Calculated properties

Q: What does RPBE-D3//r²SCAN+rVV10 give for atomic O adsorbed on α-quartz SiO2(0001) with 9.7 geminal silanols per nm² (areal density of adsorbates: 0.70 nm⁻²) (remark: the same calculation in r2SCAN+rVV10 missed its lab check; at best metastable, as a reacted form is lower in r2SCAN+rVV10; a bond of the surface opens)?
A: The E$_{ad}$ (negative values indicate attraction to the surface) is -1.07 eV and the ΔE$_{ads}$ relative to ½ O$_{2}$(g) is 1.82 eV.

Q: What does HSE06 on r²SCAN geometries give for an O atom (bonded to 2 In, 1 Ga and 1 Zn at 1.87 to 2.39 Å) in amorphous InGaZnO$_{4}$ with a low mass density of 5.24 g cm⁻³ (sample 6, generated by quenching, no defect introduced) (remark: such values missed their lab check; a learned potential made the glass)?
A: The ¹⁷O C_Q is -3.83 MHz.

Task: estimate the hybrid DFT (HSE06) result for Cr on Hf's site in monoclinic HfO2 in P21/c (net spin 3 μB at charge -1 and 4 μB at charge -2) (remark: one vibration describes it poorly; such barriers missed their lab check, and real ones can be far lower).
Answer: classical barrier for electron capture at charge state -1 (configuration-coordinate diagram) 0.01 eV and electron capture barrier from Marcus theory (initial charge state -1) 0.05 eV

Q: What does r²SCAN+rVV10 give for the reaction 1/2 Br2(g) → Br(surface) on Br-adsorbed Mo(110) (θ = 14.3 Br/nm², initially adsorbate-free surface) (0.84 nm² supercell) (remark: this method missed its lab check; a rebuilt layer, which a real surface needn't reach)?
A: The mean reaction energy between zero coverage and this coverage is -1.84 eV and the ΔE$_{r}$ averaged over the coverage interval starting at 10.7 nm⁻² and ending at this coverage is -0.71 eV.